Calculated properties

1. La6P5S (#12): PBEsol lowest optical-branch frequency at the BZ center (negative for an imaginary mode) 101.3 1/cm
2. InNa3O8P2 (#12), neutral interstitial He atom, 42-atom supercell, referenced to the pure elements: SevenNet-0 (machine-learned potential) formation enthalpy 0.6 eV
3. Cl6IrNaRb2 (11-20) (#164), thickness t = 7.0 Å: HSEsol ionization potential (IP) 6.3 eV
4. Ba2Sr2Ca3 (P-1), (010) surface, 17.0 Å film: SOGGA density of electronic states g(E) within roughly 0.2 eV on either side of the Fermi level 1.484 states/eV per atom
5. AuAgF6 (P312): r²SCAN lattice parameter along the a axis 5.135 Å, cell length c 5.142 Å
6. Ag8Al (#139): vdW-DF2 formation enthalpy 0.0 eV per atom
7. AgCo2Ni (110) (#99), thickness t = 7.3 Å: r²SCAN density of electronic states g(E) within roughly 0.2 eV on either side of the Fermi level 0.844 states/eV per atom, DOS spin polarization near E_F -68.01 %, largest on-site spin moment 2.008 μ_B
8. double perovskite Sr2AlTaO6 (Fm-3m), Pt substituting for Al, 1 in 4: r²SCAN lattice parameter along the a axis 7.865 Å, mean distance between the dopant and its 6 nearest neighbours 2.045 Å, ΔV/V (per-atom volumes) 2.752 %
9. ordered Cd0.6Hg0.2Zn0.2S (11-20) (#160), thickness t = 4.1 Å: SOGGA ionization potential (IP) 5.8 eV
10. AgAlLaY (110) (#216), thickness t = 5.2 Å: PBEsol vacuum work function 3.1 eV
11. LaPt4Zn (#216): TM density of electronic states g(E) within roughly 0.4 eV on either side of the Fermi level 0.405 states/eV per atom
12. CrGe, (10-10) thin film, with a thickness of about 12 Å: r²SCAN density of electronic states g(E) within roughly 0.2 eV on either side of the Fermi level 0.843 states/eV per atom
13. AlCu2IrSc4 (#166), Zr atom occupying a Sc lattice site (next to 3 Al, 4 Cu, 1 Ir and 6 Sc), site fraction 1/16: r²SCAN lattice parameter along the a axis 4.623 Å, cell length c 22.79 Å, mean distance between the dopant and its 14 nearest neighbours 3.042 Å, ΔV/V (per-atom volumes) 0.131 %
14. GaIO6Pb (11-20) (#149), thickness t = 5.2 Å: optPBE-vdW electron affinity (EA) 4.4 eV
15. RuAl2 (Fddd), In substituting for Al, 1 in 32: r2SCAN+SOC (remark: doubtful: it includes the strain energy of another functional's geometry) energy of substitution 1.7 eV
16. CaLa2Pd3 (P4/mmm), Y substituting for La, 1 in 8: r²SCAN energy of substitution -0.2 eV
17. pyrite IrO2, Se atom occupying an Ir lattice site, site fraction 1/16: MS-PBEl density of electronic states g(E) within roughly 0.4 eV on either side of the Fermi level 0.569 states/eV per atom
18. Al3CoRhRu (#156), Cd atom occupying an Al lattice site (next to 6 Al, 3 Co, 2 Rh and 3 Ru), site fraction 1/18: rev-vdW-DF2 density of electronic states g(E) within roughly 0.4 eV on either side of the Fermi level 0.364 states/eV per atom
19. Sr4AlIn3 (Pm): PBEsol density of electronic states g(E) within roughly 0.4 eV on either side of the Fermi level 0.578 states/eV per atom, frequency of the highest optical mode at Γ in the computed cell 243.6 1/cm
20. Ge3LaRu (#107), neutral Ge vacancy (6-fold site), 25-atom supercell, referenced to the pure elements: r2SCAN+D3(BJ)+SOC (remark: doubtful: it includes the strain energy of another functional's geometry) formation enthalpy 2.6 eV
21. Hf2S3TaTe3, Sb atom occupying a Te lattice site (site 2 of 3) in a sheet, site fraction 1/9: PBEsol vacuum work function 4.7 eV
22. CdS4Yb2 (#141), Bi atom occupying a Cd lattice site, site fraction 1/4: r²SCAN (remark: doubtful) energy of substitution 0.3 eV
23. PtSrZn (010) (#62), thickness t = 4.4 Å: r2SCAN+SOC density of electronic states g(E) within roughly 0.2 eV on either side of the Fermi level 0.237 states/eV per atom
24. Sn2Ge3SeTe4 (R3m), (11-20) surface, 4.3 Å film: HSE06 ionization potential (IP) 5.1 eV